Simulation summary

Task: estimate the SCAN+rVV10 result for substitutional Te on the P site (next to 4 Al) in Al$_{3}$BP$_{2}$As$_{2}$ (Pmm2) (1 in every 18 substituted).
Answer: calculated largest eigenvalue gap in the neighborhood of the Fermi level 0.961 eV and calculated energy gap between occupied and unoccupied states 0.000 eV

Q: What does HLE17 give for Nb$_{3}$Mo (Fm$\bar{3}$m)?
A: The density of states N(E) averaged over approximately E$_{F}$ ± 0.4 eV is 1.141 states/eV per atom.

Q: What does r2SCAN give for trigonal K$_2$RbCs$_3$Sb$_2$ (P3m1, No. 156)?
A: The formation energy is -0.55 eV/atom.

Q: What does PET-OMat-S (machine-learned potential) give for Nb$_{6}$Mo$_{5}$Rh (Immm)?
A: The V/N is 16.8 A^3/atom.

Task: estimate the HSE06 result for Cd3ZnSe3Te (Pm).
Answer: calculated largest eigenvalue gap in the neighborhood of the Fermi level 1.542 eV and calculated energy gap between occupied and unoccupied states 1.542 eV

Task: estimate the PBEsol result for V$_{8}$N (100) (P4$_{2}$/mnm) (17.2 Å thick).
Answer: calculated band gap E$_{g}$ 0.00 eV

Q: What does HSE06 give for substitutional I on the S site in a sheet of GaSF (1 in every 12 substituted) (remark: doubtful)?
A: The total magnetic moment per cell is 1 μ_B.

Task: estimate the BEEF-vdW result for Ir$_{3}$Co (100) (Imm2) (5.4 Å thick) (remark: doubtful: it includes the strain energy of another functional's geometry).
Answer: E$_{surf}$ 2.99 J/m2

Q: What does LDA give for substitutional Pb on the Sn site in K$_{2}$SrSnBr$_{6}$ (R3) (1 in every 4 substituted)?
A: The calculated largest eigenvalue gap in the neighborhood of the Fermi level is 3.276 eV and the calculated energy gap between occupied and unoccupied states is 3.276 eV.

Task: estimate the HSE06 result for CdZnO$_{2}$ (100) (Pna2$_{1}$) (5.9 Å thick).
Answer: ⟨d$_{NN}$⟩ 1.935 Å, slab thickness between the outermost nuclei 4.054 Å and shortest interatomic distance 1.852 Å

Q: What does PBEsol give for CaPt$_{3}$P (100) (I4mm) (6.0 Å thick) (remark: doubtful)?
A: The density of states N(E) averaged over approximately E$_{F}$ ± 0.2 eV is 0.440 states/eV per atom.

Q: What does HSE06 give for a neutral O vacancy in CaCu3Sn4O12 (Im-3) (40-atom cell, from the pure elements) (remark: doubtful: it includes the strain energy of another functional's geometry)?
A: The E$_{f}$ is 4.18 eV.

Q: What does r2SCAN give for Pd$_{8}$Al$_{2}$Sb (100) (C2/m) (19.8 Å thick)?
A: The ⟨d$_{NN}$⟩ is 2.528 Å, the slab thickness between the outermost nuclei is 18.39 Å and the shortest interatomic distance is 2.470 Å.

Task: estimate the r²SCAN+rVV10 result for substitutional Ni on the Pd site (site 1 of 2) in Pd$_{3}$Au$_{12}$In (P4/mmm) (1 in every 6 substituted) (remark: doubtful: it includes the strain energy of another functional's geometry).
Answer: energy of substitution 0.89 eV

Q: What does mBEEF give for MnFe$_{3}$Co (110) (Imm2) (6.0 Å thick) (remark: doubtful: it includes the strain energy of another functional's geometry)?
A: The E$_{surf}$ is 1.95 J/m2.

Task: estimate the PBEsol result for neutral Hf on the Al site in HfFePtAl (F$\bar{4}$3m) (32 atoms per supercell, pure elements as reference).
Answer: E$_{f}$ 0.77 eV

Task: estimate the HSE06 result for Cd$_{3}$Zn$_{2}$SeTe$_{4}$ (Imm2).
Answer: V/N 31.4 A^3/atom

Task: estimate the r2SCAN result for V substituting for Mo in NbMoAlC (P63mc) (1 in 8).
Answer: unit cell dimension a 3.065 Å, c-axis lattice parameter 13.58 Å, avg. dopant–NN distance (3 neighbors) 2.034 Å and relative change in volume per atom -0.552 %

Task: estimate the PET-OMat-S (machine-learned potential) result for Fe substituting for Cu (site 1 of 2) in Cu3AsS4 (I-42m) (1 in 12).
Answer: energy of substitution 0.14 eV

Q: What does rev-vdW-DF2 give for substitutional Sn on the Sb site in Hf$_{5}$Ga$_{2}$Sb (Fmmm) (1 in every 4 substituted) (remark: doubtful: it includes the strain energy of another functional's geometry)?
A: The energy of substitution is 0.47 eV.

Q: What does MACE-MPA-0 (machine-learned potential) give for Ba$_{2}$SrLa$_{4}$O$_{9}$ (R3)?
A: The elastic constant C$_{44}$ is 18.88 GPa, the maximum phonon frequency at Γ (simulation cell) is 579.7 1/cm, the E$_{mix}$ (ref. Ba$_{3}$La$_{4}$O$_{9}$ and Sr$_{3}$La$_{4}$O$_{9}$, both R3) is -1.140 meV atom⁻¹, the Poisson's ratio from the Hill-averaged bulk and shear moduli is 0.349, the polycrystalline longitudinal elastic wave velocity v$_{l}$ is 4.704 km s⁻¹ and the v$_{t}$ (polycrystal) is 2.265 km s⁻¹.

Task: estimate the PBEsol result for neutral Se on the S site in Y$_{6}$PSe$_{3}$S$_{2}$ (C2/m) (36 atoms per supercell, pure elements as reference).
Answer: E$_{f}$ 0.65 eV

Q: What does PBEsol give for Cs$_{2}$NaTiF$_{6}$ (110) (Fm$\bar{3}$m) (6.2 Å thick)?
A: The E$_{surf}$ is 0.34 J/m2.

Q: What does HSE06 give for Mg$_{2}$Ag$_{3}$PdZn$_{2}$ (Fmmm)?
A: The formation energy is -0.29 eV/atom.

Task: estimate the HSE06 result for K2CuNbS4 (Fddd).
Answer: calculated min. direct gap 3.204 eV

Q: What does PBEsol give for NaSr$_{3}$Sb$_{2}$H (Immm)?
A: The V/N is 28.7 A^3/atom.

Task: estimate the PBEsol result for La2Co2Ge2N (C2/m).
Answer: lowest q = 0 optical phonon frequency ν$_{opt}$ (minus sign if imaginary) 101.3 1/cm

Task: estimate the HSE06 result for Sc3BiS6 (P21/m).
Answer: shortest interatomic distance 2.515 Å

Task: estimate the r2SCAN result for MgMn$_{2}$Rh$_{3}$ (101) (P4/mmm) (11.4 Å thick).
Answer: magnetic moment 1.48 μB/atom

Q: What does vdW-DF2 give for a neutral Al-site vacancy (5-fold site) in La$_{2}$Ag$_{4}$ZnAl$_{3}$ (C222) (30-atom simulation cell)?
A: The density of states N(E) averaged over approximately E$_{F}$ ± 0.4 eV is 0.712 states/eV per atom.

Q: What does EV93 give for a neutral Cl-site vacancy (6-fold site) in CsCl$_{2}$ (I4/mmm) (30-atom simulation cell)?
A: The total magnetic moment per cell is 1.002 μ_B and the highest spin moment of any atom is 0.453 μ_B.

Task: estimate the HSE06 result for CdHg$_{2}$S$_{3}$ (100) (Imm2) (4.1 Å thick).
Answer: calculated band gap E$_{g}$ 2.33 eV